Calculated properties

Within r2SCAN on r2SCAN+rVV10 geometries, an unsupported (001) nanosheet comprising 6 cationic layers of orthorhombic Pca21-ZrO2 (polar axis [001], 1×2 slab with 2 OH⁻ added to the positively poled face and 2 H⁺ to the negatively poled face, 1 Zr replaced by Be and 1 O removed per 53 Å² cell, Be in the outermost cation layer of the positively poled face) (remark: not checked against measurements; includes a lasting rearrangement of the host) is found to have a solution energy per beryllium atom from wurtzite BeO, releasing monoclinic ZrO2 of 0.808 eV per Be.